Calculated properties

Within r²SCAN+rVV10, GaCr2O5 (Cmcm) is found to have a bulk modulus of 208 GPa.

KVN2 (C2/c) was studied in r²SCAN+rVV10, where its bulk modulus equals 47 GPa.

SrTi3Sb4 (Fmmm) was studied in DFT (r2SCAN), where its bulk modulus equals 60 GPa.

Within DFT (r2SCAN), Nb2MoB6 (P6/mmm) is found to have a bulk modulus of 292 GPa.

CsWS3 (Immm) was studied in r²SCAN+rVV10, where its bulk modulus equals 13 GPa.

Within DFT (r2SCAN), Sr3Ca3RhPd2 (Pnma) is found to have a bulk modulus of 36 GPa.

CsTb5S8 (C2/m) was studied in r²SCAN+rVV10, where its bulk modulus equals 44 GPa.

Within DFT (PBEsol), KHf2N3 (I4/mmm) is found to have a bulk modulus of 159 GPa.